Relaxed structures from a DFT study of randomly placed Al atoms on Si sites in CoSi2 (Fm-3m); 12.1 per 100 lattice sites, or 18% of the Si sites

They can include metastable forms, forms that only their symmetry keeps from distorting, and reference structures, such as a clean host or a free molecule. Many lattices were held, and may come from another functional. Learned potentials proposed many of the starting structures, and made any amorphous part.

A periodic cell (25 Al, 69 Co and 113 Si atoms), relaxed in PBEsol with the lattice free:
207
Lattice="5.3746 -8.0549 8.0492 -10.7229 -8.0296 -2.6754 8.0491 -8.0372 -10.706" pbc="T T T"
Si -1.327 -14.72 -12.063
Co 0.038 -16.017 -10.756
Co 5.361 -10.713 -10.799
Co -2.692 -13.432 -10.747
Co 2.657 -13.355 -10.687
Al -1.335 -17.366 -9.361
Si 1.3 -17.394 -9.383
Si -4.004 -14.704 -9.36
Si -1.314 -14.71 -9.379
Si 1.353 -14.728 -9.376
Si 4.034 -14.732 -9.39
Si 4.022 -12.05 -9.371
Al -1.348 -12.035 -9.384
Al 4.031 -9.372 -9.37
Si 6.692 -9.371 -9.374
Si 1.368 -12.051 -9.335
Co 2.692 -16.143 -8.107
Co 0.016 -18.756 -8.045
Co -2.682 -15.979 -8.014
Co -5.35 -13.399 -8.022
Co 0.013 -13.386 -8.028
Co 5.375 -13.405 -8.041
Co 2.659 -10.728 -7.983
Co 8.005 -10.686 -7.991
Co 5.393 -7.994 -7.992
Co -2.673 -10.721 -7.943
Al 1.354 -20.114 -6.687
Si -1.324 -17.407 -6.703
Si 1.358 -17.425 -6.678
Si 4.022 -17.414 -6.677
Al 4.053 -14.772 -6.695
Si -4.03 -14.714 -6.664
Si -1.327 -14.722 -6.674
Al 1.364 -14.745 -6.689
Si 6.733 -14.735 -6.713
Si -6.675 -12.08 -6.677
Si -4.02 -12.07 -6.684
Si -1.312 -12.061 -6.673
Si 1.338 -12.057 -6.668
Si 4.03 -12.064 -6.714
Si 9.392 -12.061 -6.695
Si 6.683 -12.046 -6.695
Si -3.977 -9.352 -6.663
Si -1.35 -9.351 -6.685
Si 1.347 -9.367 -6.683
Si 4.029 -9.366 -6.686
Si 6.686 -9.353 -6.669
Si 4.04 -6.714 -6.664
Co 5.467 -16.104 -5.355
Co -2.673 -13.383 -5.356
Co 8.015 -13.366 -5.386
Co -5.318 -10.682 -5.396
Co -0.025 -10.667 -5.377
Co 5.323 -10.74 -5.375
Co 2.68 -8.035 -5.359
Co 2.708 -18.767 -5.341
Co 0.009 -16.081 -5.333
Co 2.742 -13.363 -5.323
Co -2.659 -8.017 -5.332
Si 1.399 -20.093 -3.984
Si 4.055 -20.11 -4.006
Si 6.728 -20.119 -4.017
Al -1.312 -17.464 -3.99
Si 1.371 -17.42 -3.991
Al 4.048 -17.42 -3.98
Si 6.755 -17.45 -4.017
Si 9.362 -17.423 -4.01
Si 4.044 -14.754 -4.035
Al 12.095 -14.774 -4.002
Si -4.015 -14.725 -4.03
Si -1.319 -14.709 -4.022
Si 1.358 -14.729 -3.994
Si 6.721 -14.736 -4.029
Al 9.375 -14.737 -3.989
Si -1.337 -12.052 -4.013
Si 6.682 -12.072 -4.022
Si 9.406 -12.081 -4.023
Al -6.713 -12.038 -4.035
Si -4.007 -12.046 -4.015
Al 1.349 -12.026 -4.006
Si 4.05 -12.042 -3.973
Si -9.392 -9.381 -4.019
Si -6.682 -9.376 -4.042
Si -4.01 -9.369 -4.023
Si 1.337 -9.354 -4.019
Si 4.024 -9.365 -4.023
Al 6.702 -9.375 -4.002
Si -1.315 -9.343 -4.025
Si -4.006 -6.703 -4.002
Si -1.33 -6.697 -4.005
Si 1.329 -6.715 -4.035
Si 4.023 -6.705 -4.028
Si 1.338 -4.04 -4.014
Co 5.47 -18.774 -2.657
Co -2.672 -16.063 -2.747
Co 5.374 -13.477 -2.704
Co -5.391 -13.421 -2.706
Co 0.004 -13.382 -2.66
Co 8.085 -10.78 -2.714
Co -2.633 -10.662 -2.723
Co -8.029 -10.63 -2.683
Co 2.689 -10.627 -2.661
Co -5.379 -8.063 -2.718
Co 0.004 -8.027 -2.679
Co 2.655 -5.41 -2.722
Co -2.645 -5.328 -2.718
Co 0.021 -18.867 -2.647
Co 7.967 -16.088 -2.647
Co 2.708 -16.007 -2.645
Co -10.682 -8.067 -2.647
Co 5.315 -7.999 -2.647
Co 10.715 -13.39 -2.546
Si -6.677 -6.676 -1.364
Si -1.356 -6.711 -1.359
Si 1.359 -6.718 -1.357
Si -4.026 -4.026 -1.362
Si -1.319 -4.041 -1.356
Si 1.384 -20.127 -1.298
Si -1.319 -17.438 -1.308
Al 1.358 -17.433 -1.317
Si 4.048 -17.423 -1.306
Si 6.7 -17.424 -1.277
Al -1.316 -14.754 -1.293
Si 9.364 -14.767 -1.29
Si 12.082 -14.782 -1.333
Al -4.025 -14.732 -1.332
Si 1.333 -14.738 -1.305
Si 4.041 -14.75 -1.285
Si 6.701 -14.748 -1.29
Si 1.353 -12.06 -1.312
Al 3.992 -12.08 -1.325
Al 6.71 -12.071 -1.293
Si 9.348 -12.102 -1.29
Si -6.699 -12.035 -1.326
Al -4.014 -12.012 -1.336
Si -1.339 -12.039 -1.322
Si -9.378 -9.373 -1.315
Si -6.69 -9.355 -1.34
Si -4.011 -9.361 -1.348
Si -1.318 -9.38 -1.343
Si 4.037 -9.358 -1.301
Si 6.676 -9.401 -1.347
Si 1.342 -9.348 -1.344
Al -4.008 -6.701 -1.334
Si 3.983 -6.703 -1.332
Si 1.365 -4.039 -1.333
Co 0.014 -5.437 -0.062
Co 0.052 -10.672 -0.018
Co -5.389 -10.643 0.044
Co -2.628 -8.08 0.028
Co 2.663 -8.03 0.012
Co 0.018 -16.102 0.12
Co 5.371 -16.085 0.053
Co 2.65 -13.453 0.075
Co 8.068 -13.459 0.098
Co -2.696 -13.399 0.109
Co 5.307 -10.698 0.064
Si -6.677 -12.062 1.338
Si 1.324 -12.08 1.343
Si -4.013 -11.988 1.349
Si -3.969 -9.389 1.34
Si -1.321 -6.714 1.339
Si 4.01 -6.705 1.345
Al -1.346 -4.021 1.302
Al 1.366 -4.022 1.338
Si -1.347 -17.435 1.372
Si -3.996 -14.799 1.368
Si -1.333 -14.753 1.396
Si 1.345 -14.764 1.403
Si 6.698 -14.76 1.382
Si 4.032 -14.747 1.369
Si 4.026 -12.09 1.375
Si 6.696 -12.075 1.375
Si 9.393 -12.088 1.386
Al -1.298 -12.038 1.37
Si -1.313 -9.384 1.356
Si 1.358 -9.381 1.353
Si 3.985 -9.367 1.364
Al 6.749 -9.414 1.371
Si 1.345 -6.695 1.353
Co -5.265 -13.395 2.624
Co -2.67 -16.103 2.715
Co 0.031 -13.442 2.743
Co 5.368 -13.426 2.707
Co 2.643 -10.77 2.66
Co -2.677 -10.682 2.733
Co 0.024 -8.045 2.683
Co 5.331 -8.028 2.717
Co 2.72 -5.397 2.72
Co 8.092 -10.787 2.752
Si -1.335 -14.761 4.039
Si -4.008 -14.749 4.032
Si -3.993 -12.064 4.036
Si -1.335 -12.071 4.032
Si 1.353 -12.082 4.035
Si 4.043 -12.065 4.011
Si -1.294 -9.395 4.02
Si 1.322 -9.418 4.007
Al 4.032 -9.438 4.038
Si 6.719 -9.405 4.042
Si 1.338 -6.692 4.024
Si 4.027 -6.704 4.053
Co 2.636 -8.087 5.323
Co -2.662 -13.415 5.358
Co 0.01 -10.754 5.354
Co 5.416 -10.781 5.395
Si 4.046 -9.394 6.697

A periodic cell (25 Al, 69 Co and 113 Si atoms), relaxed in PBEsol with the lattice free:
207
Lattice="8.0377 8.0628 -5.3851 -10.6958 8.0487 -2.682 -0.0074 8.0424 13.4213" pbc="T T T"
Si -1.3 14.783 -6.774
Si -3.99 14.793 -6.744
Co 0.053 10.815 -5.444
Co -2.616 13.49 -5.448
Si 4.023 6.732 -4.059
Al -1.324 9.435 -4.094
Si 1.37 9.436 -4.093
Si 6.708 9.393 -4.106
Al -3.98 12.109 -4.076
Si -1.325 12.105 -4.055
Si 1.348 12.096 -4.053
Si 4.004 12.068 -4.081
Si -1.305 14.747 -4.06
Si 1.358 14.76 -4.052
Al -4.038 9.385 -4.034
Si 4.026 9.433 -4.026
Al -6.709 12.027 -4.04
Si -4.005 14.772 -4.049
Co 2.659 5.34 -2.813
Co 5.396 8.116 -2.756
Co -2.587 16.115 -2.764
Co -5.406 8.003 -2.657
Co 0.078 8.16 -2.704
Co -8.067 10.65 -2.66
Co 2.675 10.766 -2.708
Co -5.4 13.441 -2.653
Co 0.033 13.436 -2.721
Co -2.595 10.751 -2.628
Si -1.329 4.004 -1.356
Si 1.36 3.984 -1.393
Si -4.034 6.684 -1.364
Al 1.354 6.714 -1.359
Al 4.034 6.755 -1.388
Si -4.04 9.412 -1.388
Si 4.013 9.409 -1.376
Si -6.703 12.039 -1.355
Si -1.274 12.103 -1.37
Si 1.355 12.108 -1.372
Si 1.366 14.748 -1.365
Si -1.318 14.758 -1.363
Si -4.019 4.027 -1.298
Si -6.705 6.679 -1.337
Al -1.36 6.714 -1.345
Si -9.37 9.34 -1.337
Si -6.698 9.368 -1.339
Si -1.319 9.382 -1.312
Si 1.368 9.442 -1.334
Si 6.671 9.395 -1.331
Al -4.033 12.056 -1.306
Si 3.977 12.065 -1.328
Al -3.984 14.785 -1.349
Si -1.323 17.445 -1.33
Al -3.995 17.465 -1.332
Co -2.714 2.635 -0.049
Co 0.079 5.271 -0.013
Co -5.369 5.355 -0.009
Co -8.017 8.019 -0.007
Co -2.809 8.088 -0.021
Co -5.405 10.674 0.04
Co 0.057 10.8 -0.028
Co 5.3 10.764 -0.03
Co -7.986 13.426 -0.036
Co -2.56 13.376 0.025
Co 2.68 13.413 0.001
Co 0.018 16.011 0
Co -2.663 18.879 0.014
Co 2.674 8.143 0.051
Co -5.465 16.144 0.054
Si -4.022 6.679 1.326
Al -1.333 6.704 1.347
Si 1.341 6.704 1.335
Si 3.995 6.749 1.337
Si -9.309 9.376 1.337
Al -1.333 9.407 1.338
Si 1.337 9.447 1.345
Si 4.018 9.438 1.344
Al -9.367 12.06 1.313
Si -6.691 12.063 1.342
Si -4.023 12.071 1.346
Si 1.377 12.074 1.342
Si 4.009 12.084 1.346
Si 6.651 12.088 1.338
Si 4.027 14.748 1.322
Al -1.321 17.439 1.337
Si -4.013 17.465 1.346
Si 1.348 17.451 1.337
Si -1.33 20.181 1.339
Al -1.36 3.994 1.359
Si 1.356 3.977 1.357
Si -6.71 9.351 1.361
Si -4.032 9.41 1.382
Si -1.315 12.053 1.384
Si -6.694 14.711 1.359
Al -4.009 14.751 1.363
Si -1.333 14.766 1.383
Si 1.357 14.757 1.355
Co 2.723 16.079 2.638
Co -0.01 2.569 2.688
Co -2.811 5.317 2.723
Co -5.332 8.007 2.656
Co 0.127 8.099 2.734
Co -8.017 10.724 2.691
Co 2.688 10.75 2.695
Co -2.714 10.772 2.724
Co -5.398 13.365 2.72
Co 0.058 13.374 2.658
Co 5.299 13.383 2.734
Co -2.713 16.148 2.748
Co -5.328 18.805 2.713
Co 0.011 18.886 2.667
Co -2.681 21.488 2.676
Si -1.365 3.996 4.021
Al -1.341 6.697 4.035
Si -4.035 9.4 4.006
Si -1.363 9.374 4.019
Si 4.029 12.04 4.039
Si -4.032 12.081 4.035
Si -1.32 12.066 4.024
Si 1.344 12.079 4.039
Si 6.683 12.088 4.041
Si -6.677 14.746 4.04
Si -4.019 14.721 4.032
Al -1.321 14.742 4.031
Si 1.351 14.776 4.021
Si 4.031 14.802 4.009
Si 6.689 14.774 4.017
Si -6.655 17.446 4.026
Si -4.014 17.468 4.044
Si -1.329 17.497 4.021
Al 1.352 17.455 3.998
Si -4.006 20.164 4.014
Si -1.34 20.152 4.008
Si -4.04 6.719 4.056
Si 1.358 6.68 4.055
Al -6.684 9.367 4.058
Si 1.387 9.423 4.063
Si 4.026 9.467 4.061
Si -9.324 12.062 4.061
Si -6.7 12.053 4.059
Co 2.746 8.087 5.341
Co -0.022 10.686 5.334
Co 2.762 13.422 5.302
Co 5.359 16.12 5.348
Co -2.676 18.839 5.343
Co 0.014 21.478 5.326
Co -0.008 5.281 5.405
Co -2.754 8.112 5.379
Co -5.309 10.759 5.407
Co -7.972 13.391 5.427
Co -2.7 13.353 5.394
Co -5.336 16.091 5.357
Co -0.034 16.163 5.398
Co 2.735 18.844 5.359
Si -3.993 17.468 6.644
Si 1.358 20.152 6.647
Al 1.361 6.718 6.723
Si -4.033 9.401 6.738
Si -1.335 9.387 6.71
Si 1.347 9.384 6.723
Si -1.33 12.047 6.705
Al 1.376 12.039 6.687
Si -6.658 12.06 6.725
Si -4.006 12.07 6.74
Si 4.03 12.087 6.718
Si -9.37 14.747 6.72
Si -4.031 14.719 6.675
Si -1.32 14.715 6.699
Si -6.671 14.759 6.707
Al 1.349 14.769 6.702
Si 4.029 14.783 6.689
Si 6.687 14.782 6.68
Si -6.696 17.357 6.706
Si 4.01 17.44 6.651
Si -1.351 17.488 6.684
Si 1.365 17.473 6.691
Si -4.009 20.153 6.687
Si -1.328 20.156 6.671
Al -1.368 6.71 6.756
Co -2.718 16.077 7.916
Co -5.387 18.751 7.903
Co -2.681 10.725 8.048
Co -5.349 13.421 8.035
Co 5.369 13.461 8.025
Co 2.735 16.161 8.049
Co 0.003 8.119 8.131
Co 2.744 10.689 8.089
Co -0.013 13.345 8.08
Co -8.021 16.063 8.053
Si -4.033 12.063 9.34
Si 4.04 12.115 9.327
Si -4.013 9.387 9.389
Si -1.377 9.398 9.4
Si 1.378 9.394 9.407
Si -1.349 12.042 9.412
Si 1.317 12.014 9.38
Si -6.67 12.094 9.394
Si -9.363 14.745 9.378
Si -6.687 14.738 9.378
Si -4.02 14.761 9.379
Al -1.355 14.758 9.381
Si 1.337 14.796 9.356
Si -6.688 17.424 9.369
Co -0.006 10.682 10.725
Co -2.76 13.323 10.723
Si -1.342 9.38 12.069
Si 1.335 9.356 12.058
Co 0.001 8.035 13.384

A periodic cell (25 Al, 69 Co and 113 Si atoms), relaxed in PBEsol with the lattice free:
207
Lattice="10.7372 -2.684 8.0399 2.6751 13.4085 0.0085 -5.3632 2.6929 13.3957" pbc="T T T"
Co 2.675 13.404 0.007
Si 1.343 1.326 1.332
Si 1.349 3.99 1.331
Si 1.345 6.65 1.329
Si 1.369 9.46 1.329
Si 3.991 12.09 1.362
Co -0.027 2.633 2.634
Co 2.684 -0.011 2.664
Co 2.649 5.392 2.714
Co 2.688 10.753 2.703
Co 5.355 8.036 2.788
Si 1.359 1.334 3.976
Si 4.031 1.316 4.014
Si -1.316 1.37 4.049
Al 1.342 3.98 4.024
Si 4.022 3.992 4.023
Si 3.963 6.715 4.035
Si 6.743 6.72 4.021
Si 1.386 9.393 4.031
Si 4.007 9.395 4.031
Si 6.715 9.412 4.041
Si 1.361 12.096 4.037
Si 4.008 12.101 4.018
Si 6.698 12.069 4.017
Si 1.331 6.714 4.066
Co 5.357 5.427 5.28
Co 8.107 8.031 5.321
Co 0.066 10.712 5.349
Co 5.315 10.775 5.319
Co 2.727 13.465 5.344
Co 5.324 -0.056 5.4
Co 2.684 2.573 5.371
Co 0.043 5.323 5.427
Co 2.676 8.063 5.393
Si 6.755 -1.333 6.656
Si 1.338 1.336 6.733
Si 4.045 1.314 6.721
Si 6.706 1.333 6.7
Al 9.376 1.312 6.685
Si -1.332 1.356 6.704
Si -1.343 4.012 6.714
Si 1.368 3.985 6.731
Al 4.01 4.014 6.698
Al 6.707 4.016 6.704
Si 9.412 3.997 6.694
Al -1.337 6.746 6.731
Si 1.331 6.729 6.727
Si 3.997 6.671 6.683
Si 6.69 6.73 6.674
Si 9.41 6.767 6.713
Si 1.352 9.402 6.733
Si 4.012 9.426 6.686
Al 6.714 9.394 6.684
Si 9.39 9.412 6.707
Al 1.374 12.104 6.736
Si 4.025 12.083 6.712
Si 6.642 12.068 6.713
Co 10.796 2.643 8.024
Co 8.108 5.424 7.974
Co 5.25 8.023 7.999
Co 10.793 8.057 8.005
Co 8.082 10.858 8.014
Co 8.021 -0.06 8.064
Co 2.678 0 8.054
Co 5.36 2.606 8.118
Co 0.002 2.676 8.054
Co 2.642 5.398 8.08
Co 0.042 8.109 8.119
Co 2.735 10.712 8.087
Co -0.002 13.495 8.114
Si 9.397 -1.354 9.348
Si 4.017 1.297 9.392
Si 6.716 1.285 9.364
Si 9.394 1.324 9.373
Si -1.325 1.367 9.401
Si 1.356 1.355 9.362
Si -1.318 4.001 9.393
Si 1.338 4.021 9.379
Si 4.026 4.025 9.37
Si 6.708 4.036 9.382
Al 9.389 4.021 9.365
Si -1.36 6.724 9.383
Si 1.338 6.721 9.403
Si 4.003 6.698 9.395
Al 6.71 6.699 9.37
Si 9.412 6.733 9.383
Si -1.394 9.386 9.373
Si 1.401 9.405 9.396
Si 4.038 9.385 9.411
Al 6.684 9.426 9.386
Al 9.409 9.401 9.388
Si 12.08 9.404 9.404
Si -1.344 12.086 9.387
Si 1.338 12.082 9.391
Si 4.013 12.089 9.394
Si 6.696 12.08 9.401
Si 9.39 12.069 9.441
Co 5.37 0.001 10.74
Co 7.979 2.601 10.706
Co -2.676 2.685 10.714
Co 2.715 2.655 10.671
Co 5.313 5.345 10.743
Co -0.03 5.39 10.678
Co 10.873 5.393 10.675
Co 2.69 8.045 10.731
Co -0.006 10.656 10.651
Co 2.712 13.465 10.687
Co -2.675 8.011 10.762
Co 8.037 8.065 10.815
Co 5.312 10.79 10.761
Co 10.793 10.785 10.769
Si 3.995 1.325 12.038
Si 1.334 1.366 12.041
Si -4.029 3.993 12.042
Si -1.329 4.014 12.046
Si 6.705 4.03 12.042
Si 1.337 6.697 12.021
Si 4.028 9.387 12.033
Si -1.356 14.771 12.049
Si 6.732 1.293 12.073
Si 9.404 1.333 12.055
Al 1.346 4.024 12.057
Si 4.011 4.009 12.059
Al 9.39 3.992 12.062
Si -1.337 6.687 12.064
Si 4.03 6.719 12.06
Si 6.639 6.727 12.058
Al 9.441 6.691 12.051
Si -1.354 9.391 12.06
Si 1.355 9.407 12.054
Si 6.669 9.413 12.07
Si 9.442 9.411 12.069
Al -1.348 12.072 12.061
Al 1.344 12.078 12.051
Si 3.987 12.1 12.082
Si 6.677 12.091 12.06
Si 9.405 12.075 12.071
Si 1.332 14.752 12.058
Co 5.373 2.605 13.314
Co 0.059 8.041 13.332
Co 8.041 10.747 13.326
Co 8.067 -0.006 13.404
Co -0.034 2.65 13.412
Co -2.709 5.304 13.352
Co 2.687 5.449 13.39
Co 7.969 5.46 13.394
Co 5.326 8.082 13.411
Co -2.774 10.749 13.407
Co 2.748 10.66 13.409
Co 5.32 13.448 13.368
Co -0.038 13.522 13.444
Si 1.328 1.337 14.716
Si 4.047 1.32 14.716
Si 6.723 1.336 14.73
Si -1.335 4.016 14.726
Si 1.34 4.011 14.725
Al 3.993 3.998 14.718
Al 6.698 4.006 14.749
Al -1.359 6.693 14.724
Si 1.336 6.714 14.745
Si 4.016 6.727 14.75
Al -1.322 9.423 14.72
Si 1.329 9.392 14.744
Si 6.698 9.409 14.735
Al 9.391 9.413 14.741
Si 4.022 12.08 14.747
Al 6.696 12.079 14.746
Si 9.388 12.083 14.747
Si 6.667 6.746 14.76
Si 9.403 6.724 14.762
Si 4.03 9.393 14.778
Si -1.344 12.088 14.754
Al 1.335 12.066 14.759
Si 1.354 14.756 14.774
Co 5.408 0.036 16.106
Co 2.679 2.577 16.069
Co 8.063 2.614 16.148
Co 0.004 5.348 16.072
Co 5.307 5.4 16.109
Co 2.675 8.061 16.078
Co 8.028 8.066 16.087
Co 5.329 10.708 16.123
Co 2.717 13.449 16.123
Si 4.037 1.331 17.414
Si 6.727 1.323 17.435
Al 1.349 3.991 17.419
Si 4.034 3.977 17.406
Si 6.697 4.02 17.421
Si 1.322 6.714 17.396
Si 4.013 6.752 17.426
Si 4.021 9.371 17.413
Si 6.711 9.411 17.426
Si 4.04 12.096 17.423
Si 6.702 12.084 17.406
Si 9.378 12.09 17.441
Si 1.344 1.335 17.451
Al 6.698 6.707 17.45
Co 5.403 2.625 18.732
Co 2.717 5.403 18.697
Co 8.021 10.779 18.732
Co 5.333 8.102 18.793
Co 5.386 13.414 18.757
Si 4.035 1.335 20.096
Si 6.717 3.984 20.085
Si 6.705 6.713 20.097
Si 6.718 9.409 20.069
Si 6.724 12.099 20.088
